Compound, System, Theory, ⁶⁹Ga nuclear quadrupole coupling eQV_zz/h [MHz], Atomic spin population (Voronoi partitioning) [electrons]
GaN, "complex of a Ga vacancy and a F interstitial defect, charge -1, spin 1/2, about C1 symmetry, nucleus: Ga with 4 N at 1.94 to 1.95 Å, 4.69 Å from the atom with the most spin", PBEsol on HSE06 geometries, 2.77, 0.003